{"formula": "TlAgNiF4", "sg": "I4mm", "xc": "DFT (PBEsol)", "remark": "doubtful", "electron band mass [m0]": 1.50}
{"formula": "TiNbC2", "sg": "P4/mmm", "xc": "PET-OMAD-S (machine-learned potential)", "bulk modulus B0 [GPa]": 256}
{"formula": "MgFe10ZnO16", "sg": "Cm", "xc": "r2SCAN meta-GGA", "largest single-site spin moment (m_max) [μ_B]": 4.080}
{"formula": "TiMoS3", "sg": "P21/m", "case": "-0.75% (001) biaxial strain", "xc": "r2SCAN meta-GGA", "calculated band gap [eV]": 0.0}
{"formula": "PbWS2Se2", "sg": "P2/m", "case": "-0.8% uniaxial strain along [001]", "xc": "rev-vdW-DF2", "unit-cell parameter a [Å]": 5.673, "unit cell dimension b [Å]": 3.395, "lattice constant c [Å]": 7.219, "crystal density [g/cm3]": 7.383, "average nearest-neighbour interatomic distance [Å]": 2.523, "shortest center-to-vertex distance in the W coordination polyhedron [Å]": 2.424}
{"formula": "Li3SbS4", "sg": "P-43m", "xc": "PBEsol0", "calculated band gap [eV]": 4.5}
{"formula": "Nb2PtS2Se4", "sg": "P3m1", "xc": "DFT-LDA", "remark": "doubtful: it includes the strain energy of another functional's geometry", "heat of formation [eV atom⁻¹]": -0.8}
{"formula": "MgCo3O4", "sg": "Pm", "xc": "PET-OMat-S (machine-learned potential)", "Hill-averaged shear modulus GH [GPa]": 30.60, "Young's modulus E in the Hill approximation [GPa]": 85.10, "Poisson's ratio from the Hill-averaged bulk and shear moduli": 0.390, "longitudinal sound velocity vl (polycrystalline) [km/s]": 6.168, "S-wave velocity of the polycrystalline material [km/s]": 2.615, "elastic Debye temperature θD [K]": 381.3}
{"formula": "Hf3ZrN4", "sg": "R-3m", "case": "+3% (10-10) biaxial strain", "xc": "rSCAN", "calculated band gap [eV]": 0.0}
{"formula": "wurtzite MgO", "sg": "P63mc", "case": "+5.4% shear strain between [1-100] and [0001]", "experimental value": "unstrained MgO (phase not stated): static permittivity = 9.6 (80 K, at 10-1000 GHz)", "xc": "DFT (PBE)", "static relative permittivity": 6}
{"formula": "NaLaZr2O6", "sg": "I-42m", "case": "+2% (001) biaxial strain", "xc": "PET-MAD-S 1.6+D3(BJ) (machine-learned potential)", "atomic volume [Å^3/atom]": 14}
{"formula": "Ni2SSe", "sg": "P-6m2", "xc": "DFT (PBE)", "bulk modulus B0 [GPa]": 126}
{"formula": "AuInO2", "sg": "P3m1", "xc": "DFT (PBEsol)", "DOS within ~0.2 eV of EF [states/eV per atom]": 0.402, "mean carrier speed at the Fermi energy [10⁵ m/s]": 2.701}
{"formula": "In2SeS", "case": "sheet", "xc": "revTPSS", "remark": "doubtful", "ionization energy [eV]": 6.4}
{"formula": "Zr2HfC3", "sg": "P-3m1", "case": "in the Zr2TiC3 lattice", "xc": "PW91", "DOS within ~0.2 eV of EF [states/eV per atom]": 0.142}
{"formula": "zinc-blende ZnS", "sg": "F-43m", "case": "-0.5% biaxial strain in the (111) plane", "xc": "MS2", "strain energy [meV per atom]": 0.667, "average in-plane stress (tensile positive) [GPa]": -0.801}
{"formula": "ZrSn3S4Se4", "sg": "P3m1", "case": "-1.2% (0001) biaxial strain", "xc": "LAK", "electron band mass [m0]": 0.50}
{"formula": "Li2VMo2O8", "sg": "P1", "xc": "PBE+U", "unit-cell parameter a [Å]": 5.035, "unit cell dimension b [Å]": 5.631, "lattice constant c [Å]": 5.859}
{"formula": "SnZn3Se4", "sg": "P4/mmm", "xc": "PET-OMat-S (machine-learned potential)", "atomic volume [Å^3/atom]": 22}
{"formula": "InGaAlAs3", "sg": "Pmm2", "case": "[001] axis strained uniaxially by -0.75%", "xc": "DFT (PBEsol)", "largest As–ligand distance in the first coordination shell [Å]": 2.611}
{"formula": "Mn3Se2Te", "sg": "P3m1", "case": "in the Cu3Se2Te lattice", "xc": "DFT (PBEsol)", "magnetization M [μ_B/atom]": 1.5}
{"formula": "GeSb2Se2Te2", "case": "isolated sheet, in-plane uniaxial ε = -1%, ⊥ shortest lattice translation", "xc": "rVV10", "electron band mass [m0]": 0.11}
{"formula": "ScInCd2Al2O8", "sg": "Pm", "case": "under 3 GPa pressure", "xc": "PBE0", "calculated Eg (direct) [eV]": 3.871}
{"formula": "Sc2MnAlO6", "sg": "P4/mmm", "case": "under 8 GPa pressure", "xc": "DFT (PBE)", "unit-cell parameter a [Å]": 3.632, "lattice constant c [Å]": 7.285, "crystal density [g/cm3]": 4.629, "average nearest-neighbour interatomic distance [Å]": 1.957, "average Sc-site bond length (12 nearest neighbors) [Å]": 2.571}